First-principles data

## NiB (Cmcm), (001) surface, 7.4 Å film
SevenNet-l3i5 (machine-learned potential) results
specific surface energy: 2.03 J/m²

## hexagonal trimagnesium dinitride(10-10) surface (#194), 9.0 Å film
LDA results
remark: doubtful: it includes the strain energy of another functional's geometry
specific surface energy: 1.49 J/m²

## tetragonal manganese aluminum(101) surface (#141), 6.6 Å film
r2SCAN results
remark: doubtful: it includes the strain energy of another functional's geometry
specific surface energy: 2.15 J/m²

## orthorhombic BaMo2F8(010) surface (#71), 4.2 Å film
HSE06 results
remark: not the ground state
specific surface energy: 0.07 J/m²

## CuAl2-type Ta2Ni (I4/mcm), (100) surface, 6.2 Å film
r2SCAN results
specific surface energy: 3.04 J/m²

## monoclinic La2PdIn2(010) surface (#12), 6.0 Å film
r2SCAN+SOC results
specific surface energy: 0.95 J/m²

## orthorhombic RuNi5(001) surface (#59), 10.0 Å film
PBEsol results
specific surface energy: 2.94 J/m²

## trigonal Na2CdSTe(11-20) surface (#156), 4.6 Å film
HSE06 results
specific surface energy: 0.26 J/m²

## rhombohedral CdGaSbSe(11-20) surface (#160), 15.1 Å film
HSE06 results
specific surface energy: 0.39 J/m²

## tetragonal SrNi4Sn2(101) surface (#140), 5.5 Å film
PBEsol results
specific surface energy: 1.28 J/m²

## trigonal U4ReOsAl6(10-10) surface (#164), 4.5 Å film
PBEsol results
specific surface energy: 1.58 J/m²

## YIrSi (Pnma), (010) surface, 4.2 Å film
LDA results
remark: doubtful: it includes the strain energy of another functional's geometry
specific surface energy: 1.97 J/m²